Formula & System & Theory & Remark & Quadrupole coupling C_Q of ⁷¹Ga [MHz] \\
\hline
amorphous Ga-Zn oxide (Ga:Zn = 2:1) & Ga atom (bonded to 4 O at 1.82 to 1.86 Å) (the highest in coupling of 4 such), defect-free, quenched sample 8 & LAK on r2SCAN geometries & such values missed their lab check; a learned potential made the glass & 16.8 \\
amorphous In-Ga-Zn oxide (In:Ga:Zn = 1:4:1) & Ga atom (bonded to 4 O; 3.47 Å from the defect) at an O vacancy (charge 0; the missing O was bonded to 3 Ga; nearest metals Ga at 1.4 Å, Ga at 1.7 Å, Ga at 2.4 Å, Ga at 3.5 Å and In at 3.6 Å) & HSE06 on r2SCAN geometries & such values missed their lab check; a learned potential made the glass & -12.2 \\
Ga-Zn-O in the amorphous phase (Ga:Zn at. ratio 5:1) & Ga atom (bonded to 4 O at 1.81 to 1.86 Å) (the higher in coupling of 2 such), defect-free quenched configuration #6 & LAK on r2SCAN geometries & such values missed their lab check; a learned potential made the glass; the sign means little, as η is near 1 & 14.2 \\
amorphous In-Ga oxide (In:Ga = 1:2) & Ga atom (bonded to 4 O at 1.82 to 1.91 Å) (the lower in coupling of 2 such), defect-free, quenched sample 3 & LAK on r2SCAN geometries & such values missed their lab check; a learned potential made the glass & -14.3 \\
amorphous In-Ga oxide (In:Ga = 1:5) & Ga atom (bonded to 6 O at 1.86 to 2.29 Å), defect-free, quenched sample 8 & r2SCAN with semicore states & such values missed their lab check; a learned potential made the glass & -15.4 \\
amorphous Ga-Zn oxide (Ga:Zn = 1:1) & Ga atom (bonded to 5 O at 1.84 to 2.20 Å), defect-free, quenched sample 6 & LAK on r2SCAN geometries & such values missed their lab check; a learned potential made the glass & 22.5 \\
Ga2O3 in the amorphous state & Ga atom (bonded to 6 O at 1.92 to 2.16 Å), defect-free quenched configuration #5 & r2SCAN with semicore states & such values missed their lab check; a learned potential made the glass & 15.3 \\
a-InGaZnO (In:Ga:Zn = 2:3:1) & Ga atom (bonded to 5 O; 3.94 Å from the defect) at an O vacancy (charge +2; the missing O was bonded to 2 In, 1 Ga and 1 Zn; nearest metals In at 2.0 Å, Zn at 2.0 Å, In at 2.4 Å, Ga at 2.6 Å and Ga at 3.6 Å) & LAK on r2SCAN geometries & such values missed their lab check; a learned potential made the glass & -20.6 \\